Relaxed structures from a DFT study of a Si dangling bond (backed by three O) near the interface of SiO2 on Si(001)

They can include metastable forms and reference structures, such as a clean host or a free molecule. Learned potentials proposed many of the starting structures, and made any amorphous part.

A reaction's end (H8O87Si166), relaxed in r2SCAN:
261
Lattice="12.1738 0 0 0 12.1738 0 -0.3008 0.1299 29.8115" pbc="T T T"
O 0.98 8.325 0.004
O 5.983 6.067 0.102
Si 9.37 11.242 0.118
O 3.824 1.386 0.213
Si 2.474 8.949 0.412
Si 2.275 0.919 0.542
O 10.429 10.082 0.483
Si 4.495 5.548 0.64
Si 11.741 7.674 0.635
Si 7.125 10.562 0.631
Si 5.303 1.921 0.697
Si 11.919 3.906 0.731
Si 7.471 6.614 0.671
Si 9.572 3.28 0.895
O 9.89 0.298 1.018
Si 2.333 10.98 1.687
Si 3.529 7.336 1.827
Si 6.125 0.078 1.923
Si 1.126 2.431 1.948
Si 7.213 8.585 1.933
Si 10.919 9.426 1.928
Si 8.424 4.962 2.034
Si 12.114 5.864 1.984
Si 4.833 3.733 2.072
Si 9.672 1.391 2.221
Si 4.185 11.559 3.149
Si 5.335 8.007 3.243
Si 0.524 10.416 3.168
Si 2.929 3.138 3.315
Si 1.774 6.638 3.261
Si 9.048 9.089 3.332
Si 7.813 0.687 3.435
Si 11.592 1.781 3.45
Si 6.653 4.282 3.411
Si 10.257 5.553 3.386
Si 1.132 8.547 4.544
Si 3.553 1.219 4.563
Si 6 6.177 4.643
Si 4.759 9.802 4.63
Si 10.884 3.677 4.693
Si 2.372 4.915 4.724
Si 8.448 10.959 4.67
Si -0.042 12.108 4.725
Si 7.212 2.479 4.789
Si 9.659 7.34 4.76
Si 1.786 0.608 6.019
Si 5.338 1.834 6.022
Si 0.527 4.304 6.047
Si 4.208 5.528 6.04
Si 11.528 7.969 6.02
Si 2.936 9.155 5.973
Si 6.601 10.367 6.013
Si 10.266 11.555 6.047
Si 9.071 3.071 6.079
Si 7.807 6.734 6.06
Si 9.671 1.227 7.398
Si 1.147 2.453 7.369
Si 4.78 3.675 7.383
Si 8.432 4.901 7.413
Si -0.07 6.133 7.391
Si 3.571 7.353 7.379
Si 7.209 8.557 7.41
Si 10.881 9.754 7.419
Si 2.361 10.964 7.382
Si 5.989 12.193 7.379
Si 7.824 0.637 8.735
Si 11.496 1.855 8.742
Si 2.959 3.077 8.74
Si 10.272 5.522 8.749
Si 1.755 6.725 8.748
Si 4.175 11.572 8.749
Si 6.603 4.271 8.759
Si 5.392 7.938 8.768
Si 9.044 9.144 8.773
Si 0.532 10.392 8.757
Si -0.076 0.051 10.116
Si 3.563 1.244 10.093
Si 7.232 2.457 10.116
Si 10.895 3.69 10.103
Si 2.372 4.897 10.111
Si 5.988 6.092 10.133
Si 9.637 7.304 10.136
Si 1.122 8.547 10.093
Si 4.787 9.764 10.117
Si 8.434 10.997 10.102
Si 2.949 9.133 11.44
Si 1.744 0.66 11.479
Si 5.391 1.843 11.45
Si 9.062 3.101 11.467
Si 0.563 4.277 11.468
Si 4.17 5.49 11.519
Si 7.814 6.68 11.509
Si 11.477 7.928 11.46
Si 6.609 10.397 11.466
Si 10.257 11.626 11.457
Si 9.677 1.296 12.824
Si -0.041 6.099 12.808
Si 7.188 8.55 12.792
Si 10.829 9.77 12.772
Si 2.333 10.958 12.761
Si 5.995 12.224 12.837
Si 1.18 2.484 12.887
Si 4.803 3.634 12.855
Si 8.441 4.863 12.917
Si 3.531 7.342 12.851
Si 8.987 9.205 14.129
Si 0.505 10.324 14.086
Si 4.133 11.55 14.132
Si 7.83 0.75 14.173
Si 11.493 1.906 14.211
Si 10.346 5.514 14.187
Si 1.734 6.686 14.243
Si 5.371 7.973 14.165
Si 3.038 3.011 14.286
Si 6.577 4.224 14.283
Si 9.71 7.403 15.442
Si -0.091 12.156 15.414
Si 5.972 6.16 15.494
Si 1.048 8.534 15.545
Si 4.764 9.775 15.546
Si 8.369 11.071 15.456
Si 3.576 1.101 15.627
Si 10.913 3.716 15.636
Si 2.497 4.887 15.606
Si 7.147 2.396 15.76
Si 7.932 6.601 16.665
Si 10.302 11.435 16.718
Si 1.776 0.09 16.817
Si 2.824 9.329 16.813
Si 6.421 10.925 16.775
Si 8.887 3.567 16.903
Si 0.672 4.309 16.927
Si 11.256 8.451 16.881
Si 5.517 1.048 16.99
Si 4.301 5.568 17.017
O 8.297 5.08 17.153
O 10.757 9.954 17.252
O 2.302 10.794 17.331
O 0.401 5.746 17.64
H 4.793 4.336 17.706
H 10.122 0.153 17.89
O 7.824 7.635 17.924
O 1.023 3.283 18.152
O 3.046 8.399 18.152
O 6.853 10.163 18.179
O 1.307 0.697 18.266
O 9.242 3.125 18.443
O 11.36 7.841 18.392
H 7.979 0.894 18.698
Si 4.12 7.283 18.666
H 7.838 0.17 18.781
Si 6.997 8.681 18.829
Si 11.727 6.352 18.873
O 5.506 8.082 18.976
Si 1.589 2.077 19.058
O 10.378 5.493 19.054
Si 4.605 1.35 19.198
O 3.198 2.206 19.25
Si 9.667 4.163 19.628
H 1.686 11.089 19.747
O 4.292 12.021 19.785
O 3.707 6.645 20.107
O 5.644 2.111 20.183
O 0.466 6.388 20.184
O 7.809 8.839 20.215
O 0.782 1.975 20.457
O 10.759 3.412 20.514
O 8.383 4.628 20.462
O 2.052 10.782 20.584
O 6.059 5.748 20.809
O 8.665 11.179 21.136
Si 3.484 11.381 21.054
O 10.588 0.868 21.163
O 8.023 1.538 21.155
Si 11.536 2.194 21.2
Si 4.668 6.363 21.388
H 1.787 8.872 21.386
Si 6.541 2.046 21.53
Si 7.241 4.939 21.541
Si 8.116 9.71 21.546
Si 9.102 0.455 21.682
Si 0.583 6.983 21.68
O 4.256 10.149 21.733
O 1.785 8.035 21.872
O 11.322 7.643 22.033
O 6.668 3.541 22.135
O 3.318 0.364 22.174
O 5.035 7.708 22.196
O 3.998 5.241 22.338
O 6.743 9.787 22.378
O 9.235 9.064 22.494
O 5.841 1.068 22.626
O 0.847 5.71 22.639
Si 5.242 9.248 22.621
O 11.789 2.655 22.73
O 7.765 5.844 22.78
Si 4.313 1.13 23.193
O 3.882 2.679 23.167
O 9.966 4.574 23.192
Si 10.407 8.239 23.209
O 9.028 0.512 23.299
Si 3.877 4.226 23.588
Si 11.003 3.522 23.85
Si 8.957 5.655 23.857
O 9.739 7.046 24.087
Si 1.097 5.319 24.178
O 11.308 9.137 24.22
O 4.976 9.412 24.219
O 2.461 4.49 24.312
O 11.306 0.238 24.466
Si 9.859 0.937 24.608
O 4.235 0.434 24.66
O -0.092 4.352 24.721
O 5.048 4.489 24.684
O 10.105 2.528 24.751
O 1.161 6.674 25.037
O 1.7 11.971 24.969
O 4.809 7.031 25.142
O 8.406 5.114 25.268
Si 5.437 8.484 25.468
O 7.065 8.474 25.612
Si 0.225 12.147 25.612
Si 11.186 9.366 25.83
Si 3.093 12.262 25.756
O 9.082 0.458 25.918
Si 4.952 5.596 25.863
O 9.591 9.412 26.08
O -0.246 10.741 26.303
Si 1.127 7.373 26.488
O 2.264 8.524 26.52
O 0.322 1.309 26.567
O 11.867 8.126 26.64
Si 8.08 9.255 26.614
O 2.919 1.384 26.724
Si 7.763 5.064 26.742
O 3.336 10.997 26.727
O 3.685 5.233 26.778
O 6.289 5.723 26.753
O 7.466 10.745 26.804
O 4.827 8.95 26.9
O 7.48 3.537 27.179
Si 8.284 12.087 27.188
Si 3.337 9.474 27.266
Si 1.568 1.917 27.456
O 1.756 3.537 27.619
O 1.391 6.199 27.596
O 7.269 1.021 27.765
Si 2.481 4.996 27.816
O 8.739 5.868 27.761
O 8.184 8.47 28.022
Si 7.293 2.506 28.402
O 9.328 11.716 28.365
Si 8.747 7.148 28.79
O 1.284 1.196 28.882
O 3.032 9.391 28.856
H -0.155 4.275 29.134
O 5.899 2.613 29.238
H 6.041 10.477 29.196
O 3.161 5.146 29.283
O 10.277 7.417 29.324
O 8.568 2.783 29.35

A reaction's end (H8O87Si166), relaxed in r2SCAN:
261
Lattice="12.1738 0 0 0 12.1738 0 -0.3008 0.1299 29.8115" pbc="T T T"
O 0.988 8.332 0.016
O 5.985 6.069 0.112
Si 9.373 11.254 0.111
O 3.824 1.389 0.213
Si 2.478 8.963 0.423
Si 2.272 0.93 0.538
O 10.427 10.088 0.477
Si 11.753 7.681 0.649
Si 7.128 10.566 0.626
Si 5.304 1.922 0.696
Si 11.92 3.911 0.737
Si 4.497 5.556 0.655
Si 7.474 6.615 0.68
Si 9.574 3.283 0.898
O 9.892 0.3 1.025
Si 2.329 10.99 1.692
Si 3.532 7.344 1.836
Si 6.123 0.077 1.923
Si 7.213 8.589 1.933
Si 10.917 9.437 1.925
Si 1.125 2.433 1.952
Si 8.424 4.961 2.041
Si 12.117 5.867 1.993
Si 4.833 3.732 2.074
Si 9.67 1.394 2.225
Si 4.184 11.558 3.15
Si 5.338 8.007 3.248
Si 0.521 10.418 3.169
Si 2.929 3.134 3.318
Si 1.778 6.636 3.268
Si 9.049 9.088 3.331
Si 7.811 0.683 3.436
Si 6.653 4.277 3.415
Si 10.258 5.549 3.39
Si 11.591 1.778 3.453
Si 1.127 8.543 4.545
Si 3.549 1.213 4.565
Si 5.998 6.171 4.646
Si 4.755 9.798 4.633
Si 10.881 3.671 4.696
Si 2.371 4.908 4.727
Si 8.444 10.953 4.67
Si -0.047 12.104 4.728
Si 7.208 2.472 4.792
Si 9.655 7.336 4.761
Si 1.783 0.597 6.02
Si 5.333 1.823 6.023
Si 0.525 4.293 6.048
Si 4.207 5.517 6.043
Si 11.525 7.959 6.02
Si 2.931 9.145 5.974
Si 6.597 10.357 6.014
Si 10.261 11.544 6.047
Si 9.068 3.06 6.08
Si 7.805 6.724 6.061
Si 9.665 1.212 7.397
Si 1.141 2.439 7.369
Si 4.776 3.662 7.384
Si 8.429 4.889 7.413
Si -0.075 6.12 7.391
Si 3.563 7.339 7.379
Si 7.201 8.544 7.411
Si 10.875 9.741 7.418
Si 2.354 10.951 7.383
Si 5.981 12.181 7.379
Si 7.817 0.62 8.731
Si 11.49 1.835 8.741
Si 2.953 3.06 8.739
Si 10.27 5.502 8.749
Si 1.748 6.706 8.749
Si 4.168 11.555 8.748
Si 6.601 4.253 8.757
Si 5.383 7.919 8.767
Si 9.039 9.125 8.772
Si 0.524 10.375 8.758
Si 3.554 1.226 10.091
Si 7.229 2.437 10.113
Si 10.888 3.665 10.103
Si 2.361 4.874 10.112
Si 5.977 6.069 10.129
Si 9.631 7.282 10.134
Si 1.112 8.527 10.092
Si 4.776 9.744 10.116
Si 8.423 10.977 10.096
Si -0.086 12.204 10.117
Si 5.387 1.821 11.442
Si 2.937 9.114 11.44
Si 1.735 0.637 11.478
Si 9.058 3.073 11.47
Si 0.555 4.241 11.47
Si 4.16 5.461 11.517
Si 7.806 6.65 11.501
Si 11.47 7.902 11.462
Si 6.602 10.368 11.459
Si 10.241 11.605 11.453
Si 9.67 1.267 12.833
Si -0.054 6.061 12.803
Si 3.519 7.315 12.841
Si 7.181 8.516 12.782
Si 10.808 9.746 12.764
Si 2.32 10.939 12.764
Si 5.99 12.197 12.82
Si 1.17 2.448 12.899
Si 4.792 3.602 12.853
Si 8.424 4.833 12.912
Si 8.973 9.167 14.127
Si 0.474 10.317 14.076
Si 4.136 11.527 14.12
Si 7.813 0.715 14.166
Si 11.484 1.87 14.232
Si 10.327 5.482 14.18
Si 1.728 6.64 14.228
Si 5.363 7.94 14.15
Si 3.038 2.957 14.293
Si 6.562 4.191 14.281
Si 9.693 7.364 15.445
Si 8.352 11.034 15.446
Si 5.96 6.134 15.488
Si 1.009 8.501 15.488
Si 4.784 9.755 15.519
Si -0.105 12.123 15.459
Si 3.584 1.042 15.65
Si 10.88 3.69 15.635
Si 2.502 4.841 15.596
Si 7.108 2.345 15.754
Si 7.915 6.561 16.672
Si 2.823 9.247 16.698
Si 10.264 11.391 16.74
Si 6.422 10.903 16.792
Si 1.788 12.191 16.846
Si 8.836 3.51 16.886
Si 0.662 4.266 16.89
Si 11.245 8.417 16.873
Si 4.324 5.461 17.022
Si 5.506 1.011 17.056
O 8.224 5.017 17.121
O 10.731 9.909 17.267
O 2.298 10.687 17.333
H 4.85 4.213 17.649
O 0.463 5.703 17.637
H 10.017 0.09 17.919
O 7.833 7.577 17.951
O 3.038 8.199 17.951
O 0.97 3.196 18.078
O 6.883 10.127 18.177
O 1.364 0.638 18.294
O 9.14 3.052 18.434
O 11.38 7.782 18.376
Si 4.147 7.21 18.62
O 10.326 5.389 18.82
Si 11.674 6.26 18.802
Si 7.002 8.648 18.83
O 5.495 8.065 18.915
Si 1.585 2.055 19.038
H 2.441 10.272 19.116
O 3.184 2.28 19.223
Si 4.532 1.329 19.271
Si 9.622 4.131 19.555
O 4.085 12.043 19.822
O 2.807 9.937 19.954
O 3.705 6.723 20.142
O 5.599 2.064 20.246
O 0.224 6.175 20.222
O 7.781 8.814 20.235
O 0.765 2.016 20.428
O 8.402 4.728 20.404
H 2.125 9.39 20.394
O 10.718 3.426 20.473
O 6.096 5.864 20.812
H 2.418 7.575 20.992
O 10.596 0.881 21.127
O 8.033 1.535 21.089
O 8.69 11.174 21.108
Si 11.519 2.222 21.166
H 1.777 11.546 21.213
Si 3.246 11.452 21.155
Si 4.72 6.458 21.42
Si 6.574 2.068 21.537
Si 7.277 5.005 21.507
O 1.666 7.992 21.455
Si 8.064 9.741 21.539
Si 9.112 0.462 21.643
Si 0.446 6.928 21.626
O 11.302 7.74 22.048
O 4.059 10.316 22.022
O 6.716 3.595 22.057
O 3.464 0.573 22.175
O 4.974 7.844 22.192
O 6.652 9.919 22.288
O 4.059 5.337 22.37
O 9.136 9.076 22.542
O 5.98 1.167 22.746
O 11.77 2.696 22.692
O 0.792 5.751 22.667
Si 5.171 9.39 22.672
O 7.794 5.887 22.765
O 9.983 4.619 23.215
Si 10.359 8.298 23.232
O 9.053 0.529 23.262
Si 4.425 1.218 23.25
O 4.007 2.777 23.254
Si 3.936 4.316 23.626
Si 11.012 3.542 23.844
Si 8.96 5.69 23.87
O 9.746 7.079 24.111
Si 1.098 5.349 24.195
O 11.27 9.201 24.228
O 2.494 4.575 24.301
O 5.056 9.48 24.291
O 11.338 0.275 24.443
Si 9.876 0.95 24.578
O 4.298 0.492 24.709
O 10.107 2.544 24.733
O -0.063 4.342 24.725
O 5.097 4.595 24.726
O 1.739 12.024 24.964
O 1.152 6.705 25.053
O 4.812 7.106 25.193
O 8.377 5.154 25.27
Si 5.481 8.538 25.526
Si 0.258 12.195 25.593
O 7.106 8.482 25.669
Si 3.129 0.133 25.765
Si 11.203 9.419 25.844
O 9.107 0.452 25.889
Si 4.967 5.676 25.917
O 9.617 9.452 26.137
O -0.217 10.793 26.293
Si 1.147 7.413 26.502
O 2.306 8.543 26.527
O 0.339 1.354 26.553
O 11.899 8.185 26.646
O 2.935 1.418 26.746
Si 8.107 9.286 26.663
O 3.345 11.03 26.735
Si 7.762 5.115 26.758
O 3.692 5.283 26.807
O 6.3 5.799 26.811
O 7.478 10.772 26.823
O 4.864 9.004 26.956
O 7.47 3.592 27.197
Si 8.304 12.119 27.174
Si 3.358 9.513 27.283
Si 1.577 1.951 27.457
O 1.759 3.573 27.62
O 1.394 6.237 27.611
O 7.291 1.065 27.726
Si 2.481 5.029 27.833
O 8.766 5.911 27.755
O 8.205 8.514 28.079
Si 7.297 2.533 28.397
O 9.338 11.755 28.365
Si 8.762 7.168 28.811
O 1.279 1.228 28.882
O 3.03 9.423 28.869
H -0.155 4.279 29.139
O 5.905 2.611 29.24
H 6.039 10.48 29.195
O 8.574 2.796 29.348
O 3.153 5.162 29.304
O 10.294 7.42 29.339

A reaction's end (H8O87Si166), relaxed in r2SCAN:
261
Lattice="12.1738 0 0 0 12.1738 0 -0.3008 0.1299 29.8115" pbc="T T T"
O 0.979 8.327 0.014
O 5.98 6.068 0.113
Si 9.37 11.248 0.121
O 3.82 1.388 0.223
Si 2.472 8.953 0.42
Si 2.271 0.92 0.548
O 10.428 10.087 0.489
Si 11.74 7.676 0.646
Si 7.125 10.565 0.638
Si 5.299 1.922 0.708
Si 11.916 3.909 0.741
Si 4.491 5.549 0.65
Si 7.468 6.616 0.681
Si 9.568 3.282 0.905
O 9.888 0.302 1.024
Si 2.331 10.983 1.697
Si 3.527 7.339 1.836
Si 6.122 0.079 1.933
Si 7.211 8.588 1.942
Si 10.917 9.431 1.935
Si 1.123 2.433 1.955
Si 8.421 4.965 2.045
Si 12.111 5.867 1.996
Si 4.83 3.735 2.083
Si 9.67 1.393 2.23
Si 0.521 10.419 3.177
Si 4.182 11.561 3.159
Si 2.925 3.14 3.325
Si 1.773 6.641 3.272
Si 5.333 8.009 3.252
Si 9.047 9.093 3.341
Si 7.812 0.689 3.445
Si 6.651 4.285 3.423
Si 10.254 5.555 3.397
Si 11.59 1.783 3.459
Si 3.551 1.221 4.574
Si 1.129 8.55 4.555
Si 4.757 9.804 4.641
Si 10.882 3.679 4.704
Si 2.37 4.917 4.734
Si 5.998 6.179 4.654
Si 8.446 10.961 4.681
Si -0.044 12.111 4.735
Si 7.21 2.482 4.8
Si 9.656 7.343 4.771
Si 1.784 0.611 6.03
Si 5.335 1.836 6.033
Si 11.525 7.972 6.032
Si 2.933 9.158 5.985
Si 6.598 10.37 6.024
Si 9.069 3.074 6.09
Si 0.525 4.307 6.059
Si 4.206 5.53 6.052
Si 7.804 6.737 6.072
Si 10.264 11.558 6.058
Si 9.67 1.23 7.41
Si 1.145 2.456 7.38
Si 4.779 3.678 7.395
Si 8.431 4.904 7.426
Si -0.071 6.136 7.404
Si 3.568 7.356 7.391
Si 7.206 8.561 7.423
Si 10.88 9.757 7.431
Si 2.359 10.967 7.394
Si 5.987 12.196 7.391
Si 7.822 0.64 8.746
Si 11.495 1.858 8.755
Si 2.957 3.081 8.753
Si 6.601 4.274 8.771
Si 10.271 5.525 8.762
Si 1.753 6.728 8.761
Si 5.388 7.942 8.781
Si 9.042 9.148 8.785
Si 0.531 10.396 8.77
Si 4.172 11.575 8.761
Si -0.077 0.055 10.13
Si 3.561 1.248 10.106
Si 7.231 2.459 10.128
Si 10.895 3.693 10.117
Si 2.371 4.9 10.126
Si 5.984 6.095 10.145
Si 9.636 7.309 10.149
Si 1.122 8.551 10.106
Si 4.783 9.769 10.132
Si 8.432 11 10.115
Si 1.743 0.664 11.495
Si 5.389 1.847 11.462
Si 9.061 3.104 11.479
Si 0.563 4.278 11.484
Si 4.169 5.495 11.535
Si 7.811 6.683 11.52
Si 11.477 7.932 11.473
Si 2.945 9.139 11.459
Si 6.607 10.401 11.479
Si 10.255 11.63 11.47
Si 9.676 1.299 12.839
Si -0.04 6.103 12.821
Si 7.183 8.552 12.803
Si 10.828 9.774 12.786
Si 2.328 10.965 12.784
Si 5.992 12.228 12.849
Si 1.181 2.485 12.906
Si 4.804 3.637 12.869
Si 8.439 4.867 12.927
Si 3.53 7.348 12.868
Si 8.984 9.203 14.136
Si 0.496 10.335 14.11
Si 7.826 0.755 14.184
Si 11.491 1.909 14.229
Si 10.345 5.519 14.195
Si 5.371 7.98 14.184
Si 4.134 11.553 14.151
Si 3.042 3.011 14.304
Si 6.578 4.229 14.296
Si 1.733 6.689 14.258
Si -0.105 12.165 15.449
Si 5.973 6.165 15.508
Si 9.707 7.404 15.45
Si 8.36 11.069 15.458
Si 10.912 3.725 15.646
Si 2.5 4.89 15.62
Si 1.048 8.541 15.559
Si 4.768 9.784 15.571
Si 3.584 1.1 15.651
Si 7.153 2.403 15.774
Si 7.933 6.603 16.68
Si 10.272 11.437 16.743
Si 1.774 0.092 16.839
Si 2.824 9.333 16.832
Si 6.432 10.932 16.802
Si 8.892 3.571 16.919
Si 0.672 4.315 16.936
Si 11.251 8.456 16.887
Si 5.535 1.057 17.015
Si 4.303 5.572 17.032
O 8.298 5.082 17.17
O 10.739 9.954 17.262
O 2.297 10.796 17.35
O 0.414 5.756 17.645
H 4.796 4.34 17.72
H 10.03 0.135 17.924
O 7.829 7.641 17.936
O 1.006 3.285 18.162
O 3.048 8.4 18.169
O 6.871 10.173 18.203
O 1.3 0.699 18.287
O 11.361 7.846 18.398
O 9.256 3.127 18.454
Si 4.127 7.287 18.681
Si 7.005 8.687 18.846
Si 11.738 6.358 18.879
O 5.511 8.091 18.986
Si 1.581 2.084 19.069
O 10.393 5.495 19.055
Si 4.598 1.365 19.208
O 3.19 2.218 19.248
Si 9.678 4.169 19.635
H 1.68 11.072 19.779
O 4.292 12.034 19.789
H 11.355 9.957 19.959
O 3.718 6.647 20.122
O 5.616 2.141 20.201
O 0.477 6.398 20.189
O 7.814 8.833 20.234
O 0.785 1.984 20.474
O 10.765 3.426 20.535
O 8.395 4.645 20.465
H 11.514 10.476 20.466
O 2.072 10.768 20.604
O 6.064 5.735 20.825
O 8 1.494 21.083
Si 3.499 11.384 21.063
O 10.586 0.877 21.158
Si 11.536 2.201 21.213
O 8.686 11.166 21.162
Si 4.679 6.362 21.403
H 1.777 8.886 21.396
Si 6.546 2.039 21.522
Si 7.257 4.935 21.552
Si 8.13 9.701 21.564
Si 9.099 0.461 21.67
Si 0.594 6.981 21.69
O 4.285 10.16 21.738
O 1.782 8.049 21.883
O 6.713 3.523 22.142
O 11.325 7.612 22.056
O 3.327 0.37 22.18
O 5.048 7.711 22.205
O 4.007 5.245 22.356
O 6.761 9.783 22.403
O 9.243 9.045 22.509
O 5.852 1.064 22.626
O 0.878 5.705 22.64
Si 5.256 9.25 22.634
O 11.785 2.647 22.747
O 7.771 5.842 22.793
Si 4.325 1.131 23.198
O 3.9 2.682 23.176
O 9.967 4.569 23.21
Si 10.414 8.223 23.226
O 9.018 0.577 23.285
Si 3.888 4.227 23.603
Si 11.009 3.522 23.869
Si 8.958 5.65 23.875
O 9.743 7.038 24.114
Si 1.111 5.319 24.183
O 11.315 9.13 24.23
O 4.977 9.412 24.229
O 2.472 4.486 24.328
O 11.288 0.23 24.472
Si 9.85 0.951 24.611
O 4.236 0.434 24.664
O -0.082 4.358 24.727
O 5.059 4.491 24.7
O 10.122 2.534 24.786
O 1.169 6.676 25.041
O 1.693 11.978 24.965
O 4.807 7.033 25.158
O 8.402 5.107 25.283
Si 5.437 8.486 25.48
O 7.065 8.473 25.622
Si 0.218 12.148 25.612
Si 11.189 9.363 25.839
Si 3.087 12.263 25.755
O 9.06 0.457 25.908
Si 4.955 5.598 25.879
O 9.593 9.413 26.088
O -0.244 10.74 26.308
Si 1.129 7.371 26.494
O 2.266 8.522 26.53
O 0.317 1.308 26.571
O 11.869 8.124 26.649
Si 8.082 9.254 26.623
O 2.913 1.384 26.724
O 3.326 10.997 26.726
Si 7.761 5.063 26.757
O 3.688 5.229 26.791
O 6.29 5.729 26.77
O 7.465 10.742 26.816
O 4.827 8.957 26.91
O 7.474 3.537 27.192
Si 8.279 12.089 27.192
Si 3.334 9.478 27.273
Si 1.564 1.915 27.46
O 1.753 3.535 27.627
O 1.391 6.196 27.6
O 7.265 1.021 27.775
Si 2.48 4.993 27.826
O 8.741 5.864 27.775
O 8.187 8.468 28.031
Si 7.289 2.506 28.413
O 9.329 11.723 28.367
Si 8.747 7.147 28.801
O 1.282 1.194 28.887
O 3.028 9.399 28.863
H -0.159 4.281 29.144
O 5.895 2.612 29.25
H 6.038 10.479 29.205
O 3.157 5.146 29.294
O 10.277 7.416 29.336
O 8.564 2.784 29.361
